* monoclinic IrY2Si2 (space group C2/m, No. 12), Ge_Si center (next to 1 Ir, 1 Si and 7 Y), 1/12 substitution: r2SCAN-L (remark: doubtful: the average over energy may be far from the value at the Fermi level itself, and can even change the other way) electronic density of states near the Fermi level (within about 0.4 eV) 0.581 states/eV per atom
* (010)-oriented orthorhombic Zn2BeS3 surface (space group Imm2, No. 44), t_film = 21.9 Å: HSE06 hybrid DFT calculated VBM–CBM gap 4.03 eV
* (100)-oriented tetragonal CoNb8 surface (space group I4/mmm, No. 139), t_film = 14.4 Å: HISS calculated VBM–CBM gap 0.00 eV
* Ti3ZnCN (space group P-3m1), Se substituting for C, 1 in 8: SevenNet-0 (machine-learned potential) substitutional energy 1.48 eV
* monoclinic Bi2ScS4Br (space group C2/m, No. 12), V_Bi (q = 0) center, 48 atoms per supercell: r2SCAN meta-GGA total spin magnetic moment of the cell 1 μB
* Nb3Ru3GeSi2 (space group P-62m): PET-MAD-S 1.6 (machine-learned potential) G_Hill 83.58 GPa, Hill-averaged Young's modulus 221.2 GPa, C11 358.4 GPa, C12 131.1 GPa, C13 168.4 GPa, C33 244.0 GPa
* PbAl2TiO6 (space group C2/c), (001) surface, 11.1 Å film: vdW-DF-C09 VBM depth below vacuum 6.14 eV
* (110)-oriented triclinic HgIn6Te4 surface (space group P-1, No. 2), t_film = 4.0 Å: r2SCAN meta-GGA mean NN distance 2.916 Å, vertical distance between the film's topmost and bottommost nuclei 3.457 Å, closest atom–atom distance 2.776 Å